First-principles data

Compound; Space group; Case; Functional; Remark; Result
MoOCl₃ adsorbed on Mo(110) with an Al precoverage of 14.3 nm⁻²; -; slab area 1.12 × 10⁻¹⁴ cm² per cell; r²SCAN+rVV10//rev-vdW-DF2; "the same calculation in rev-vdW-DF2 missed its lab check on clean surfaces; it may split as it lands"; adsorption energy (negative if bound) -3.86 eV
Nb at the coincidence interface of Ru(0001) with β-Si3N4(0001); -; one solute atom per 1.58 nm², matched at 25:3 surface cells, rotated by 30°, Si3N4 strained by 2.6% and 2.6%; DFT-PBEsol; "not checked against measurements; an idealized interface, with no sites tried inside the Si3N4"; segregation energy from a substitutional site in bulk Ru (negative if bound) (most stable site) -1.11 eV
gaseous Fe(C9H10BN6)2 (C9H10BN6 has SMILES c1cnn([BH-](n2cccn2)n2cccn2)c1); -; from the crystal with space group P42/ncm, 4 formula units per primitive cell; rev-vdW-DF2; -; "dipole moment 0.00 D; lowest harmonic wavenumber 51 cm-1; mean Fe-N bond length 1.938 Å"
In-Ga-O in the amorphous phase (In:Ga at. ratio 3:1); -; O atom (neighbours In at 2.12 Å (which has 6 O), In at 2.17 Å (6 O), In at 2.20 Å (5 O), In at 2.24 Å (7 O)), undefected host, quenched structure no. 6, broadening width 1 eV, energies corrected to reproduce the experimental peak in ZnO; r²SCAN with a full core hole; "such values missed their lab check; a learned potential made the glass"; "onset of the O K-edge absorption (where the cross-section reaches 0.25 Mb) 531.85 eV; centroid of the O K-edge absorption (over 528 to 548 eV) 538.33 eV; peak energy of the O K-edge absorption (1st of 2 peaks) 533.7 eV; peak energy of the O K-edge absorption (2nd of 2 peaks) 538.2 eV"
the reaction CH3CH(CH3)OH* → CH3CH(CH2)OH* + H* on Ru(0001) precovered with 1.9 chd per nm²; -; 1.59 nm² cell, chd: 1,3-cyclohexadiene; harmonic transition-state theory on optB88-vdW//rev-vdW-DF2; "the same calculation in rev-vdW-DF2 missed its lab check on clean surfaces' barriers; any barrier to entering the layer is left out; may be too fast, as any rise to the separated fragments isn't counted"; log10 of the reaction probability per collision from the gas (300 °C, if the layer doesn't block it) -3.2
Ge-doped Zn₂SnO₄ (P₄₁₂₂) with 6.25% of the Sn sites substituted (7.7×10²⁰ cm⁻³); -; neutral dopants on a regular lattice, r2SCAN cell of the dopant-free crystal, SOC off; LAK on r²SCAN geometries; not checked against measurements; number of free carriers per dopant in the host's bands 0.00
(101) surface of α-cristobalite SiO₂ with 4.9 Q³ silanols per nm²; -; "reaction O-TiBr3* + H2O → O-TiBr2(OH)* + HBr (co-reactant's ligand exchange; following O-H* + TiBr4 → O-TiBr3* + HBr; the grafted Ti is bonded to one O of the surface), simulation box cross-sectional area: 1.63 nm2"; r²SCAN+rVV10; this method missed its lab check on barriers; "activation barrier (from the adsorbed state) 0.91 eV; transition-state energy (relative to the separated reactants) -0.16 eV; reverse barrier (from the adsorbed products) 0.23 eV; overall barrier (largest rise from any state to a later one, desorption included) 1.09 eV"
TaB₂; #191; vacancy-mediated Ni diffusion, substitutional on the Ta site, paired with V_Ta; PBEsol on r²SCAN geometries; the same calculation in r2SCAN missed its lab check; activation energy of diffusion at a fixed vacancy concentration 5.10 eV
In-Ga-O in the amorphous phase (In:Ga at. ratio 1:2); -; "15 O atoms (those within 4 Å of the defect) at an O vacancy (charge 0; the missing O was bonded to 3 In and 1 Ga; nearest metals In at 1.7 Å, Ga at 2.1 Å, In at 2.3 Å, In at 2.4 Å and Ga at 3.0 Å)"; DFT-r2SCAN; "not checked against measurements; a learned potential made the glass"; mean initial-state O 1s binding-energy shift (relative to the same atoms without the defect) 0.18 eV
second transition state in the aqueous cleavage of the Ga-O bond of Ga(OH)2(H2O)-OGa(OH)2(H2O) (a cluster model of Ga2O3) by two HF; -; "3 further explicit waters, etchant at 1 mol/L, its parts already together, a path on which the metal first binds the new group; at this point: Ga-F forms"; B3LYP-D4/C-PCM; -; "magnitude of the imaginary frequency 52 cm-1; angle between the forming bond and the bond to the leaving group 76 degrees"
amorphous In-Ga-Zn oxide (In:Ga:Zn = 3:2:1); -; "O atom (bonded to 3 In; to 4 In without the defect; 3.00 Å from the defect) at an O vacancy with one H 2.3 Å away (charge -1; as H on metal; the missing O was bonded to 2 In and 2 Ga; the metals nearest to the vacant site are In at 1.8 Å, Ga at 2.2 Å, In at 2.4 Å, Ga at 2.4 Å and In at 2.8 Å)"; DFT-r2SCAN; "not checked against measurements; a learned potential made the glass; metals trap two of the electrons, and in HSE06 such forms are almost never as stable as charge +1; without the cell's charged background, about 0.2 eV higher per unit of positive charge; with the core hole its sign may differ"; "initial-state O 1s binding-energy shift (relative to its element's mean in the defect-free film) 0.02 eV; initial-state O 1s binding-energy shift (relative to the same atom without the defect) 0.16 eV"
dangling bond on an N atom bonded to two Ga and one Al, near Si₃N₄/polar-Al₀.₂₅Ga₀.₇₅N interfaces; -; 1.0 Å into the Al0.25Ga0.75N from interface 2, the N face, (000-1), of Al0.25Ga0.75N against Si3N4, total charge 0, reaction: N-H → bare N + H on a nearby anion; RPBE; "one path at one site in one model; the bonds that change differ from those named; not checked against measurements"; "forward barrier 0.53 eV; reverse barrier 1.33 eV; reaction energy (final less initial state) -0.81 eV"
gaseous Sb(SiMe3)Cl2; -; name: dichloro(trimethylsilyl)antimony; G0W0@ωB97X-D3(BJ)//ωB97X-D3(BJ); not checked against measurements; "binding energy of occupied level 8 (counted from the highest, with levels of like energy grouped) 13.2 eV; binding energy of occupied level 9 (counted from the highest, with levels of like energy grouped) 14.0 eV; binding energy of occupied level 10 (counted from the highest, with levels of like energy grouped) 14.3 eV; binding energy of occupied level 11 (counted from the highest, with levels of like energy grouped) 14.8 eV; binding energy of occupied level 12 (counted from the highest, with levels of like energy grouped) 15.7 eV; binding energy of occupied level 13 (counted from the highest, with levels of like energy grouped) 17.9 eV"
ZrN; #225; sulfur trapped by the zirconium vacancy, sulfur with 1 N in its first coordination shell; RPBE on rescaled r²SCAN geometries; "not checked against measurements; the lowest interstitial has a host atom off its site, which may take a high barrier to reach; in the undisturbed crystal it would dissolve less, bind to vacancies much more strongly and perhaps move faster; the small cell strains the interstitial, raising its energy"; "binding energy of interstitial S to the vacancy (positive if they attract, without zero-point energy) 1.68 eV; binding energy of interstitial S to the vacancy (positive if they attract, with zero-point energy from r2SCAN) 1.70 eV"
4H-SiC; #186; B–Sc defect pair (BC–ScSi), 4H structure, charge state 0, at the carbon site coordinated by 4 Si at 1.88 to 1.90 Å and the silicon site coordinated by 4 C at 1.88 to 1.89 Å; DFT-r2SCAN; such values missed their lab check; "initial-state C 1s binding-energy shift from the perfect crystal (one atom 2.7 Å from the defect's centre) -0.72 eV; initial-state C 1s binding-energy shift from the perfect crystal (one atom 2.8 Å from the defect's centre, the lower in value of 2 sorts there) -0.77 eV; initial-state C 1s binding-energy shift from the perfect crystal (one atom 2.8 Å from the defect's centre, the higher in value of 2 sorts there) -0.71 eV; initial-state C 1s binding-energy shift from the perfect crystal (one atom 2.9 Å from the defect's centre) 0.46 eV; initial-state C 1s binding-energy shift from the perfect crystal (mean over 2 atoms 3.5 Å from the defect's centre, the lower in value of 2 sorts there) 0.07 eV; initial-state C 1s binding-energy shift from the perfect crystal (one atom 3.5 Å from the defect's centre, the higher in value of 2 sorts there) 0.55 eV"
a free-standing (101) film of 6 cation layers cut from tetragonal (P42/nmc) Hf0.5Zr0.5O2; -; indexed on a 3.6 × 3.6 × 5.2 Å cell, Hf and Zr in alternate planes, bare, doped with 2 Dy for Hf and 1 O vacancy per 45 Å² cell, dopants in the middle layers; r²SCAN+rVV10; "not checked against measurements; the doped film is only metastable; the k-mesh can miss a band edge; 4f levels left out"; "ionisation energy (face with the higher vacuum level) 7.15 eV; ionisation energy (face with the lower vacuum level) 6.67 eV; electron affinity (face with the higher vacuum level) 3.02 eV; electron affinity (face with the lower vacuum level) 2.54 eV; calculated band gap (counting any surface states) 4.1 eV"
hydroxylated m-HfO₂(001) with 7.6 bridging OH/nm²; -; "band of the antisymmetric Hf-O stretch of O bonded to three Hf (mixed with the bend of OH bonded to three Hf; antisymmetric Hf-O stretch of OH bonded to two Hf; the 2nd highest in wavenumber of 3 such; one mode per cell) at the reacting site after the step O-H* + HfCl4 → O-HfCl3* + HCl, computational cell 1.1 nm² in area"; r²SCAN+rVV10; the product may have lower forms; "mean length of the stretching bonds 2.043 Å; Cartesian force constant between the bond's two atoms (along the bond) 9.8 eV/Å²"
bilayer of BP on MoSSe in AbA Ba stacking (sites lettered from the bottom, anions upper case, MoSSe as S-Mo-Se from the bottom); -; stacking order: bottom → top, anions: uppercase, in-plane lattices: strained to match; HSE06 on r²SCAN+rVV10 geometries; not checked against measurements; calculated band gap 1.4 eV
Al₂SiO₅/GaN(0001); -; "N atom (bonded to 1 Si at 1.70 Å and 3 Ga at 2.02 to 2.08 Å; bonded to the added Si; 1.5 Å into the GaN from the interface at the Ga face (0001) of GaN) at a Ga dangling bond (backed by three N) with Si in place of the Ga (charge +2; 1.4 Å into the GaN from the interface at the Ga face (0001) of GaN) in a stack"; HSE06 ΔSCF; "atoms' shifts narrowly missed their lab check; one small model of the interface"; core-level N 1s binding-energy shift (relative to the mean line inside the GaN without the defect) 1.78 eV
Ga-Zn-O in the amorphous phase (Ga:Zn at. ratio 2:1); -; "Ga atom (bonded to 4 O; 3.35 Å from the defect) at interstitial H (charge -1; as a hydroxyl; nearest metals Zn at 2.3 Å, Ga at 2.4 Å, Ga at 2.5 Å, Zn at 2.6 Å and Ga at 3.3 Å)"; DFT-r2SCAN; "such values missed their lab check; a learned potential made the glass; it may ionize in a larger cell; metals trap two of the electrons"; "quadrupole coupling C_Q of ⁷¹Ga -14.4 MHz; field-gradient asymmetry η 0.34"
zinc at the Σ13 (510)[001] symmetric tilt boundary of face-centered cubic Cu; -; 1 solute atom per 0.98 nm²; DFT-r2SCAN; only its sign was checked against measurements; "Rice-Wang change in the work of separation per solute atom (negative if embrittling) (solute at its most stable site on either fracture surface) -0.12 eV; change in the work of separation per area (solute at its most stable site on either fracture surface) -0.02 J/m²"
a-Al₂O₃ on a-InGa₃Zn₂O₈; -; "Al atom (bonded to 4 O at 1.73 to 1.80 Å; 3.4 Å from the defect's centre; 2.3 Å into the amorphous Al2O3 from the interface) at an O vacancy (charge +2; 1.2 Å into the amorphous Al2O3 from the interface) in a stack"; DFT-HSE06; "one small model of the interface; includes a wider rearrangement of the stack; atoms move off their sites"; intrinsic-atomic-orbital (IAO) charge of Al (ground state) 1.34 e
amorphous In-Ga-Zn oxide (In:Ga:Zn = 3:1:1); -; "H atom (neighbours Zn at 1.80 Å (which has 5 O), In at 1.93 Å (4 O); nearest O at 2.59 and 2.71 Å) at an O vacancy holding one H (charge -1; as H on metal; the missing O was bonded to 2 In, 1 Ga and 1 Zn; nearest metals Zn at 2.0 Å, Ga at 2.1 Å, In at 2.3 Å, In at 2.5 Å and In at 3.2 Å)"; LAK on r²SCAN geometries; "such values missed their lab check, which had only other elements; a learned potential made the glass; it may ionize in a larger cell; metals trap two of the electrons, and in HSE06 such forms are almost never as stable as charge +1"; "quadrupole coupling C_Q of ²H 0.058 MHz; field-gradient asymmetry η 0.14"
hydroxylated anatase TiO₂(001) slab with 4.7 terminally bound OH per nm² of surface; -; "C atom (in C9H24N3Ti; bonded to 2 H, N and C; one of 3 alike) of the adsorbed product of the step O-H* + Ti(NEtMe)4 → O-Ti(NEtMe)3* + HNEtMe, coverage = 0.78/nm2"; r²SCAN on r²SCAN+rVV10 geometries; "the real surface's full reconstruction is left out; the product may have lower forms"; "Bader charge of C (ground state) 0.44 e; Bader charge of C (with the core hole, counting its charge) -0.74 e; adsorbate's gain of Bader electrons with the core hole (which overstates the charge transfer) 0.09; range of the initial-state C 1s shifts over the like atoms (highest less lowest) 0.06 eV"